* rhombohedral Ra3Sc4O9 [R-3m]: r²SCAN m_h* (ab plane) 1.7 m_0, c-axis hole effective mass 6.2 m_0
* Sr2PbTe3 [Immm]: r2SCAN+rVV10 hole effective mass along b 0.096 m_0, hole effective mass along the a axis 4.5 m_0, c-axis hole effective mass 10 m_0
* Rb2TbDyS4 [P2/m]: r2SCAN+rVV10 hole effective mass along b 0.62 m_0, hole effective mass along the a axis 0.63 m_0, hole effective mass perpendicular to the ab plane 4.3 m_0
* RbHgMnCl5 [C2/c]: r2SCAN+U+rVV10 m_h* (7° from a*) 1.3 m_0, m_h* (7° from c) 5.5 m_0
* triclinic NaBi2Cl7 [P-1]: r2SCAN+rVV10 effective hole mass along a direction 11 degrees from the crystallographic b axis 1.5 m_0, effective mass of holes at 18° to the ab-plane normal 4.5 m_0, hole band mass in a direction inclined at 20° to [100] 13 m_0
* YBiSe3 [R3m]: r2SCAN+rVV10 m_h* (ab plane) 1.1 m_0, c-axis hole effective mass 0.56 m_0
* monoclinic Ag3(AsF6)I2 [C2/m]: r2SCAN+rVV10 c-axis hole effective mass 0.42 m_0, hole effective mass along b 0.99 m_0, hole effective mass along the a axis 2.5 m_0
* trigonal TlMnCrCl6 [P312]: r2SCAN+U+rVV10 m_h* (ab plane) 1.8 m_0, c-axis hole effective mass 1.4 m_0
* monoclinic C2H6BaN8O4 [C2/c]: r2SCAN+rVV10 hole effective mass along b 3.4 m_0, hole band mass in a direction inclined at 3° to [100] 5.1 m_0, effective mass of holes at 3° to the ab-plane normal 26 m_0
* triclinic C20H17ClN2O4 [P1]: r2SCAN+rVV10 hole band mass in a direction inclined at 4° to [100] 4.7 m_0, effective mass of holes at 17° to the ab-plane normal 28 m_0
* Cs2Rb4BiSb [P-6m2]: r2SCAN+rVV10 m_h* (ab plane) 2.7 m_0, c-axis hole effective mass 2.4 m_0
* monoclinic C10H8Cl2Fe [C2/c]: r2SCAN+rVV10 hole effective mass along a* 41 m_0, hole effective mass along b 41 m_0
* orthorhombic LiMn4O8 [P212121]: r2SCAN+U c-axis hole effective mass 8.9 m_0, hole effective mass along the a axis 14 m_0, hole effective mass along b 15 m_0
* orthorhombic Sc2S2IBr [Pmm2]: r2SCAN+rVV10 hole effective mass along the a axis 0.23 m_0, hole effective mass along b 1.2 m_0, c-axis hole effective mass 3.3 m_0
* rhombohedral In6IrO12 [R-3]: r²SCAN m_h* (ab plane) 4.6 m_0, c-axis hole effective mass 8.5 m_0
* monoclinic Ba3SrRu2O9 [C2/c]: r²SCAN hole band mass in a direction inclined at 26° to [100] 7.4 m_0, effective mass of holes at 26° to the ab-plane normal 9.6 m_0, hole effective mass along b 11 m_0
* monoclinic Rb2YAcO4 [P2/m]: r²SCAN hole band mass in a direction inclined at 3° to [100] 0.68 m_0, hole effective mass along b 1.4 m_0, effective mass of holes at 3° to the ab-plane normal 3.1 m_0
* monoclinic C8H12CuN4O6V2 [P21/c]: r2SCAN+rVV10 hole effective mass along b 32 m_0
* rhombohedral MgFe2PaO6 [R3]: r2SCAN+U m_h* (ab plane) 9.3 m_0, c-axis hole effective mass 18 m_0
* monoclinic C7H9CuMo3N5O10 [P21/m]: r2SCAN+rVV10 hole effective mass along b 2.0 m_0, hole effective mass along the a axis 21 m_0
* Cd2PoSe [P-4m2]: r2SCAN+rVV10 m_h* (ab plane) 0.40 m_0, c-axis hole effective mass 0.75 m_0
* monoclinic Ca2YbRuO6 [P21/c]: r²SCAN hole effective mass along b 2.7 m_0, hole band mass in a direction inclined at 2° to [100] 3.7 m_0, effective mass of holes at 2° to the ab-plane normal 8.4 m_0
* monoclinic CaMnF4 [C2/c]: r2SCAN+U hole effective mass along a direction 2° from [10−1] 3.5 m_0, hole effective mass along b 9.8 m_0, hole effective mass along a direction 21° from [101] 26 m_0
* K3Tl2RhO6 [C2/m]: r²SCAN hole effective mass along b 2.6 m_0, hole band mass in a direction inclined at 4° to [100] 4.2 m_0, effective mass of holes at 4° to the ab-plane normal 13 m_0